DFT results

[PET-OMat-S (machine-learned potential)] Hf2Ti2Al3 [P6/mmm]: elastic tensor component C44 = 54.22 GPa, Poisson's ratio (Hill) = 0.237, longitudinal sound velocity vl (polycrystalline) = 5.254 km s⁻¹, vt (polycrystal) = 3.084 km s⁻¹, elastic Debye temperature θD = 387.7 K